Computed values

| Crystal | System | Functional | Remark | Binding energy E_b of the hafnium 4f7/2 level with respect to the vacuum level of the surface without adsorbates (calibrated to one measured line) [eV] |
|---|---|---|---|---|
| amorphous HfO2 bearing 6.7 OH groups per square nanometer | surface Hf atom (bonded to 6 O, and to Cl of the adsorbate; 3.2 Å below the adsorbate-free surface's top heavy atom) beside reacted SiCl4 (split into Cl3Si (on O) and Cl (on Hf)), surface concentration Γ = 0.84 nm⁻² | HSE06 ΔSCF on r²SCAN+rVV10 geometries | its lab check passed, but had no case like this; one small patch, and a learned potential made the glass; its calibration, in a metal, may not carry over; other products may be lower; less sure for a transition metal in a compound | 20.85 |